{"formula": "zinc-blende ZnS", "sg": "F-43m", "case": "P on S's site", "xc": "r2SCAN with HSE06 band edges", "remark": "a further charge may be stable; this method missed its lab check", "maximum stable charge state [e]": 0.00, "minimum stable charge state [e]": -1}
{"formula": "ordered ZnSe0.25S0.75", "sg": "P-43m", "case": "Ta interstitial (Ta_i), atomically ordered alloy", "xc": "HSE06", "remark": "a lower state may be missing; this method missed its lab check", "maximum stable charge state [e]": 3, "minimum stable charge state [e]": -1}
{"formula": "orthorhombic Sb2Se3", "sg": "Pnma", "case": "B on Se's site, on the 4c site with 5 Sb neighbours at a mean 3.00 Å", "xc": "HSE06", "remark": "a lower state may be missing; a further charge may be stable", "maximum stable charge state [e]": 5}
{"formula": "arsenic triselenide", "sg": "C2/m", "case": "Cd substitutional on As (CdAs), 4i site, CN = 6 (Se), mean d = 2.68 Å", "xc": "HSE06", "remark": "a further charge may be stable; this method missed its lab check", "maximum stable charge state [e]": 0.00, "minimum stable charge state [e]": -1}
{"formula": "MgZnO2", "sg": "Pmc21", "case": "W on Zn's site, an ordered alloy", "xc": "r2SCAN with HSE06 band edges", "remark": "a further charge may be stable", "maximum stable charge state [e]": 4, "minimum stable charge state [e]": 0.00}
{"formula": "anosovite-type tantalum(V) nitride", "case": "Bi substitutional on Ta (BiTa), 4c site, 6-fold coordinated by nitrogen, average site–N distance 2.08 Å", "xc": "DD-RSH-CAM", "maximum stable charge state [e]": 4, "minimum stable charge state [e]": -2}
{"formula": "Al7BN8", "sg": "Cm", "case": "Pd substitutional on Al (PdAl), alloy with ordered site occupancy, 4b crystallographic site with 4 adjacent nitrogen atoms, 1.90 Å away on average", "xc": "r2SCAN with HSE06 band edges", "maximum stable charge state [e]": 3, "minimum stable charge state [e]": -3}
{"formula": "ordered In0.5Al0.5P", "sg": "P-4m2", "case": "Pb substitutional on Al (PbAl)", "xc": "DD-RSH-CAM", "remark": "this method missed its lab check", "maximum stable charge state [e]": 1, "minimum stable charge state [e]": -1}